Computed values

| compound | symmetry | case | theory | remark | calculated portion of the bandgap spanned by surface states [eV] | calculated band gap narrowing due to occupied surface states [eV] | calculated extension of empty surface states into the gap from the conduction band edge [eV] |
|---|---|---|---|---|---|---|---|
| Be2 Ga5 P5 Se2 | Imm2, no. 44 | face: (1 0 0) | a search for surface states (r2SCAN) | - | 0.55 | 0.01 | 0.55 |
| GaAlAs2 | Pna21 | - | a search for surface states (r2SCAN) | may differ on a face or cut of like energy | 0.19 | 0.00 | 0.19 |
| ZnBe3Se4 | Amm2 | face: (1 2 4) | a search for surface states (r2SCAN+rVV10) | - | 0.25 | 0.00 | 0.25 |
| magnesium orthosilicate (Mg₂SiO₄) | R3̄, no. 148 | - | a search for surface states (r2SCAN) | - | 0.63 | 0.55 | 0.08 |
| MgZnAl2GeTe3 | Pc | - | a search for surface states (r2SCAN) | - | 0.02 | 0.00 | 0.02 |
| Ag2 Al2 Be3 Te8 Zn1 | P1, no. 1 | face: (1 0 0) | a search for surface states (r2SCAN+rVV10) | may differ on a face or cut of like energy | 0.23 | 0.00 | 0.23 |
| Be1 Te2 Zn1 | I4̄2d, no. 122 | - | a search for surface states (r2SCAN+rVV10) | may differ on a face or cut of like energy | 0.15 | 0.00 | 0.15 |
| BaSrCu2TeSeF2 | P4/nmm | - | a search for surface states (r2SCAN) | may differ on a face or cut of like energy | 0.39 | 0.34 | 0.04 |
| Al2 P2 S1 Zn1 | Pmn2₁, no. 31 | face: (1 0 0) | a search for surface states (r2SCAN) | - | 0.28 | 0.00 | 0.28 |
| Al1 In1 P2 | Pmn2₁, no. 31 | - | a search for surface states (r2SCAN) | may differ on a face or cut of like energy | 0.30 | 0.00 | 0.30 |
| Be2 Mg1 Te5 Zn2 | C2, no. 5 | - | a search for surface states (r2SCAN+rVV10) | may differ on a face or cut of like energy | 0.19 | 0.00 | 0.19 |
| Al1 Ga1 Mg1 N2 O1 | Cmc2₁, no. 36 | - | a search for surface states (r2SCAN) | - | 0.26 | 0.00 | 0.26 |
| Cd2BeTe3 | Cmc21 | - | a search for surface states (r2SCAN+rVV10) | may differ on a face or cut of like energy | 0.00 | 0.00 | 0.00 |
| Al1 C1 N1 Si1 | Pmc2₁, no. 26 | - | a search for surface states (r2SCAN) | may differ on a face or cut of like energy | 1.31 | 0.13 | 1.19 |
| Al2 As3 Be1 Cu1 Ge1 S2 | C222, no. 21 | - | a search for surface states (r2SCAN) | - | 0.00 | 0.00 | 0.00 |
| Ba1 O9 Si4 | P6̄c2, no. 188 | - | a search for surface states (r2SCAN) | - | 0.92 | 0.92 | 0.00 |
| Be1 Mg1 Te4 Zn2 | I4̄, no. 82 | - | a search for surface states (r2SCAN+rVV10) | - | 0.04 | 0.00 | 0.04 |
| strontium arsenate (Sr₃(AsO₄)₂) | R3̄m, no. 166 | face: (1 1 0) | a search for surface states (r2SCAN) | - | 0.78 | 0.72 | 0.06 |